{"formula": "SrMgPt2Sn", "sg": "I-4m2", "case": "neutral antisite magnesium on the platinum sublattice, 25-atom host supercell, chemical potentials taken from the elemental phases", "xc": "optPBE-vdW", "remark": "doubtful: it includes the strain energy of another functional's geometry", "energy of formation [eV]": 1.88}
{"formula": "Rb2KTlBr4", "sg": "P2/m", "case": "neutral rubidium monovacancy (site 2 of 2), 32-atom host supercell, chemical potentials taken from the elemental phases", "xc": "DFT (LDA)", "remark": "doubtful: it includes the strain energy of another functional's geometry", "energy of formation [eV]": 4.48}
{"formula": "Nb3Rh", "sg": "Fm-3m", "case": "neutral Nb-on-Rh antisite, 32-atom cell, Nb-rich", "xc": "DFT (PBEsol)", "energy of formation [eV]": -0.40}
{"formula": "SnGeSi", "sg": "P-3m1", "case": "neutral antisite silicon on the tin sublattice, 24-atom host supercell, chemical potentials taken from the elemental phases", "xc": "DFT (r2SCAN)", "energy of formation [eV]": -0.21}
{"formula": "V3Mo5N8", "sg": "P-3m1", "case": "neutral molybdenum monovacancy (site 3 of 3), 32-atom host supercell, chemical potentials taken from the elemental phases", "xc": "hybrid DFT (HSE06)", "remark": "doubtful: it includes the strain energy of another functional's geometry", "energy of formation [eV]": 1.94}
{"formula": "Ga3Al5PAs7", "sg": "Pm", "case": "neutral aluminum monovacancy (site 3 of 5), 32-atom host supercell, chemical potentials taken from the elemental phases", "xc": "PBEsol+D3(BJ)", "remark": "doubtful: it includes the strain energy of another functional's geometry", "energy of formation [eV]": 4.10}
{"formula": "Mg5ZnIn2", "sg": "C2/m", "case": "neutral Zn-on-In antisite, 32-atom cell, from the pure elements", "xc": "DFT (PBEsol)", "energy of formation [eV]": 0.26}
{"formula": "Y2ScZn", "sg": "P4mm", "case": "neutral carbon interstitial, 32-atom host supercell, chemical potentials taken from the elemental phases", "xc": "DFT (PBEsol)", "energy of formation [eV]": -0.99}
{"formula": "Sc2PtSn", "sg": "P21/m", "case": "neutral Pt vacancy, 32-atom cell, from the pure elements", "xc": "DFT (PBEsol)", "energy of formation [eV]": 3.29}
{"formula": "Pb2ZrTiO6", "sg": "Cm", "case": "neutral Zr vacancy, 40-atom cell, from the pure elements", "xc": "hybrid DFT (HSE06)", "energy of formation [eV]": 14.57}
{"formula": "Hf2TiTe6", "sg": "P-3m1", "case": "neutral titanium monovacancy, 36-atom host supercell, chemical potentials taken from the elemental phases", "xc": "HSE06+D3(BJ)", "remark": "doubtful: it includes the strain energy of another functional's geometry", "energy of formation [eV]": 4.17}
{"formula": "TiAgCuAl", "sg": "P4mm", "case": "neutral aluminum monovacancy, 32-atom host supercell, chemical potentials taken from the elemental phases", "xc": "MACE-MPA-0 (machine-learned potential)", "energy of formation [eV]": 2.19}